Computed values

With r2SCAN+rVV10, we obtain for trisilylamine adsorbed on α-quartz SiO2(0001) with 9.7 geminal silanols per nm² (coverage 0.70 per nm², intact) a shortest non-bonded adsorbate Si to surface O distance of 3.21 Å.